According to r²SCAN ΔSCF on r²SCAN+rVV10 geometries, a surface Si atom (bonded to 4 Si, and to Hf of the adsorbate; 1.5 Å below the adsorbate-free surface's top heavy atom) beside the adsorbed product of the step HfCp(NMe2)3 → Hf(C5H5)(NMe2)2* + NMe2* on p(2×2) asymmetric-dimer reconstruction of clean Si(100) (coverage 0.85 per nm²) (remark: its lab check passed, but had no case like this; the product may have lower forms) has a Si 2p3/2 core-level binding energy (CLBE, from the surface's pre-adsorption vacuum level, aligned to one measured peak) of 104.42 eV, a Si 2p3/2 chemical shift referenced to the substrate's own Si 2p3/2 line of 0.18 eV, a Si 2p3/2 CLS in the initial-state approximation, relative to the substrate peak of 0.22 eV and a Si 2p3/2 XPS shift due to final-state effects, measured from the substrate's own peak of -0.04 eV.
According to r²SCAN ΔSCF on r²SCAN+rVV10 geometries, a surface Si atom (bonded to 3 O, and to Cl of the adsorbate; 3.3 Å below the adsorbate-free surface's top heavy atom) beside reacted MoOCl4 (split into Cl3MoO (on O) and Cl (on Si)) on amorphous SiO2 surface with F at an areal density of 4.1 atoms/nm² (coverage 0.69 per nm²) (remark: its lab check passed, but had no case like this; one small patch, and a learned potential made the glass; the surface is metastable, as it has a lower form; other products may be lower) has a Si 2p3/2 core-level binding energy (CLBE, from the surface's pre-adsorption vacuum level, aligned to one measured peak) of 109.40 eV, a Si 2p3/2 chemical shift referenced to the substrate's own Si 2p3/2 line of -0.11 eV, a Si 2p3/2 CLS in the initial-state approximation, relative to the substrate peak of 0.18 eV and a Si 2p3/2 XPS shift due to final-state effects, measured from the substrate's own peak of -0.29 eV.